DFT results

Crystal	Symmetry	System	Theory	Remark	Result
GaAl2B2N5	Cm	+1.8% shear strain between [001] and [010]	r2SCAN meta-GGA	-	energy relative to the unstrained cell 1.484 meV/atom; shear stress 3.073 GPa
tetragonal Nb3Pd2	I4/mmm	biaxial ε_∥ = +1.5%, (001) plane	PET-OMat-S (machine-learned potential)	-	energy relative to the unstrained cell 6.741 meV/atom; mean in-plane stress, positive in tension 3.989 GPa
cubic perovskite CsYbCl3	Pm-3m	+2.4% uniaxial deformation along [110], cell otherwise fixed	DFT (PBEsol)	-	energy relative to the unstrained cell 2.468 meV/atom
B19 VPt	-	uniaxial [001] strain of +3%	PET-OMAD-S (machine-learned potential)	-	energy relative to the unstrained cell 12.67 meV/atom; uniaxial stress, positive in tension 9.321 GPa
h-BN	-	applied [1-100]–[0001] shear of +3%	r²SCAN+rVV10	-	energy relative to the unstrained cell 0.150 meV/atom; shear stress 0.181 GPa
rhombohedral CsNa2BiBr6	R3	biaxial ε_∥ = -2.4%, (0001) plane	r2SCAN meta-GGA	-	energy relative to the unstrained cell 3.554 meV/atom; mean in-plane stress, positive in tension -0.698 GPa
trigonal ScIn2N3	P3m1	biaxial ε_∥ = -1%, (0001) plane	PET-MAD-S 1.6 (machine-learned potential)	-	energy relative to the unstrained cell 2.636 meV/atom; mean in-plane stress, positive in tension -2.806 GPa
α-GeSe	Pnma	uniaxial [010] strain of +1%	r²SCAN+rVV10	-	energy relative to the unstrained cell 0.394 meV/atom; uniaxial stress, positive in tension 0.544 GPa
Zn5Se4Te	I-4m2	-1% biaxial strain in the (100) plane	PET-OMAD-S+D3(BJ) (machine-learned potential)	-	energy relative to the unstrained cell 1.643 meV/atom; mean in-plane stress, positive in tension -1.161 GPa
orthorhombic GeSiO4	Cmmm	biaxial ε_∥ = -3%, (001) plane	DFT (PBEsol)	-	energy relative to the unstrained cell 24.09 meV/atom; mean in-plane stress, positive in tension -15.67 GPa
MnGaGe	P4/nmm	+0.75% shear strain between [110] and [001]	PET-OMat-S (machine-learned potential)	-	energy relative to the unstrained cell 0.165 meV/atom; shear stress 0.460 GPa
Cs2H2FCl3	Fmm2	+2.4% uniaxial strain along [100]	DFT (PBEsol)	-	energy relative to the unstrained cell 0.701 meV/atom; uniaxial stress, positive in tension 0.347 GPa
monoclinic CsI2	C2/m	applied [010]–[100] shear of +4.5%	MACE-MPA-0+D3(BJ) (machine-learned potential)	-	energy relative to the unstrained cell 0.649 meV/atom; shear stress 0.086 GPa
chalcopyrite CuBSe2	I-42d	+1.5% biaxial strain in the (001) plane, other dimensions held	rVV10	-	energy relative to the unstrained cell 4.562 meV/atom; mean in-plane stress, positive in tension 2.712 GPa
monoclinic BiSbSeTe2	P2/m	uniaxial [010] strain of -0.75%	PET-OMAD-S+D3(BJ) (machine-learned potential)	-	energy relative to the unstrained cell 0.210 meV/atom; uniaxial stress, positive in tension -0.317 GPa
tetragonal TiSiC2	P-4m2	uniaxial [100] strain of +0.8%	SCAN+rVV10	-	energy relative to the unstrained cell 0.596 meV/atom; uniaxial stress, positive in tension 2.461 GPa
orthorhombic Hf3CO2	Immm	biaxial ε_∥ = -2%, (001) plane	CHGNet 0.3.0 (machine-learned potential)	-	energy relative to the unstrained cell 10.51 meV/atom; mean in-plane stress, positive in tension -6.825 GPa
ZnAlSbTe	R3m	-2% uniaxial strain along [1-100]	DFT (PBEsol)	-	energy relative to the unstrained cell 2.538 meV/atom; uniaxial stress, positive in tension -1.415 GPa
orthorhombic AuSn2	Pnnm	biaxial ε_∥ = +3%, (010) plane	PET-OMat-S (machine-learned potential)	doubtful: it relaxed to a cell whose proportions differ from the given one's by over 8%	energy relative to the unstrained cell 5.468 meV/atom; mean in-plane stress, positive in tension 0.895 GPa
NaCuC2	P4/mmm	+1% biaxial strain in the (110) plane	r2SCAN meta-GGA	-	energy relative to the unstrained cell 2.558 meV/atom; mean in-plane stress, positive in tension 2.344 GPa
2H-BaNiO3	P63/mmc	+2% biaxial strain in the (0001) plane	r2SCAN meta-GGA	-	energy relative to the unstrained cell 7.063 meV/atom; mean in-plane stress, positive in tension 4.097 GPa
BiTeF	P63mc	+1% biaxial strain in the (0001) plane	DFT (PBEsol)	-	energy relative to the unstrained cell 1.217 meV/atom; mean in-plane stress, positive in tension 0.720 GPa
monoclinic BeMg3SeTeS2	Cm	uniaxial [010] strain of +0.8%	PET-OMat-S+D3(BJ) (machine-learned potential)	-	energy relative to the unstrained cell 0.261 meV/atom; uniaxial stress, positive in tension 0.454 GPa
chalcopyrite MgSiAs2	I-42d	under biaxial strain of +3% in the (001) plane, other dimensions fixed	DFT (PBEsol)	-	energy relative to the unstrained cell 17.70 meV/atom; mean in-plane stress, positive in tension 3.808 GPa